LDA gives As_N in CsBiN in C2/m (1-in-8 replacement) (remark: doubtful: it includes the strain energy of another functional's geometry) a substitution energy of 1.42 eV. LDA predicts that P_Se (site 3 of 7) in Zn8SSe7 in P3m1 (1-in-21 replacement) (remark: doubtful: it includes the strain energy of another functional's geometry) has a substitution energy of 1.76 eV. PET-OMat-S (machine-learned potential) gives Y_La in LaRhBN in P4/nmm (1-in-8 replacement) a substitution energy of -0.07 eV. PET-MAD-S 1.6 (machine-learned potential) predicts that Ca substituting for Pd in PdTe2 in P-3m1 (1 in 9) has a substitution energy of -0.53 eV. HSE06 predicts that Cd_In (site 1 of 2) in InGaAs2 in Pmm2 (1-in-6 replacement) has a substitution energy of 1.06 eV. r²SCAN predicts that Se_S (site 1 of 2) in Sc6Ge2PS3 in P-1 (1-in-9 replacement) has a substitution energy of 0.51 eV. BEEF-vdW predicts that Ge_In (site 1 of 2) in Sc2In3AlN6 in P2/m (1-in-6 replacement) has a substitution energy of 0.54 eV. BLYP+D3 predicts that Bi substituting for Hg in Mg2CdHgSe4 in I-42m (1 in 4) (remark: doubtful: it includes the strain energy of another functional's geometry) has a substitution energy of 1.17 eV. PBEsol predicts that Pb substituting for Ti in Ti2AlC MAX phase in P63/mmc (1 in 16) has a substitution energy of 4.85 eV. r2SCAN+D3(BJ)-ATM gives Ti_Bi in BGO (bismuth orthogermanate) (1-in-8 replacement) a substitution energy of -2.95 eV. r2SCAN+rVV10 predicts that La_Sc in ScNiZn4 in Pmma (1-in-4 replacement) has a substitution energy of 0.27 eV. GAM gives Ag_Cu in K5CuSb2 in R-3m (1-in-4 replacement) (remark: doubtful: it includes the strain energy of another functional's geometry) a substitution energy of -0.36 eV. optB88-vdW gives Pt substituting for Au (site 1 of 2) in AuIn2 in P31m (1 in 9) (remark: doubtful: it includes the strain energy of another functional's geometry) a substitution energy of -0.71 eV. PBEsol predicts that S substituting for P (site 4 of 5) in In4Al4P5Sb3 in Pm (1 in 10) (remark: doubtful) has a substitution energy of -0.15 eV. SevenNet-l3i5 (machine-learned potential) gives Re substituting for Mo (next to 2 Mo and 6 V) in V3Mo4 in R-3 (1 in 16) a substitution energy of -0.45 eV. MACE-MPA-0 (machine-learned potential) predicts that C_Ga (5-fold site) in Ga2GeO5 in Pnnm (1-in-8 replacement) has a substitution energy of 4.78 eV. HSE06 predicts that Fe_Co in RhCoAl2 in Fm-3m (1-in-8 replacement) has a substitution energy of 0.58 eV. vdW-DF2 predicts that S_P in Ba2MgP2 in Ibam (1-in-12 replacement) (remark: doubtful: it includes the strain energy of another functional's geometry) has a substitution energy of -0.95 eV. r²SCAN predicts that Re_Ta in C40 tantalum disilicide (1-in-18 replacement) has a substitution energy of 0.79 eV. r2SCAN+rVV10 predicts that Co_Ru in ruthenium triiodide in P6_3/mcm (1-in-6 replacement) (remark: doubtful: the cells may be in different spin or electronic states, so their differences needn't come from the stated change) has a substitution energy of -0.24 eV. r2SCAN+rVV10 gives Pd_Y in B1 yttrium(III) nitride (1-in-16 replacement) a substitution energy of 6.48 eV. LDA predicts that Pd_Zr in zirconium pentatelluride in Cmcm (1-in-6 replacement) (remark: doubtful: it includes the strain energy of another functional's geometry) has a substitution energy of 3.50 eV. PET-MAD-S 1.6 (machine-learned potential) gives Zr substituting for Nb in NbVGe2Sb2 in P4mm (1 in 4) a substitution energy of -0.67 eV. SG4 gives Br_Se in rock-salt lead monoselenide in Fm-3m (1-in-16 replacement) (remark: doubtful: it includes the strain energy of another functional's geometry) a substitution energy of 0.02 eV. HSE06 predicts that Ag_Ti (13-fold site) in ZrTi4Ir in C2/m (1-in-24 replacement) has a substitution energy of 0.77 eV. rev-vdW-DF2 predicts that Pb_K in rhombohedral potassium metaniobate (1-in-7 replacement) (remark: doubtful) has a substitution energy of 2.27 eV. HSE06 gives Sb_Mg in magnesium aluminium oxide in Cmcm (1-in-10 replacement) a substitution energy of 9.41 eV. GAM predicts that Ba_Rb in RbKPdBr4 in Pmmm (1-in-8 replacement) (remark: doubtful: it includes the strain energy of another functional's geometry) has a substitution energy of -1.83 eV. PBEsol predicts that Sn substituting for Ta in TaMoN in P4/nmm (1 in 8) has a substitution energy of 4.48 eV. r²SCAN predicts that N_C (site 5 of 5) in carborundum in P3m1 (1-in-20 replacement) has a substitution energy of 0.21 eV. PET-OMAD-S (machine-learned potential) predicts that Zn substituting for Al in In3Al2P5 in C2/m (1 in 6) has a substitution energy of 1.02 eV. LDA gives S_Se (site 2 of 4) in TlSbSe2 in P1 (1-in-24 replacement) (remark: doubtful: it includes the strain energy of another functional's geometry) a substitution energy of -0.11 eV.